With a mean-field microkinetic model on r2SCAN+rVV10//rev-vdW-DF2 (worse than guessing on published processes), we obtain for Ru-on-Ru(10-15) thermal ALD (Ru(C6H6)(chd) → O3 → H2) (doses: 10 Pa for 2 s then 100 Pa for 10 s then 100 Pa for 10 s, with 5 s purges, chd: 1,3-cyclohexadiene) (remark: this model missed its lab check; every site acts as a step edge in the model; the precursor already loosens a ligand as it lands; the model has no sink for the precursor's carbon, so any that stays limits growth; no growth of Ru; that may be false, as this functional puts deposition too far uphill; a gap in growth may be false, as a full layer can jam in the model) a net Ru growth per cycle at 100 °C of 0.00 atoms/nm² and a net Ru growth per cycle at 200 °C of 0.00 atoms/nm².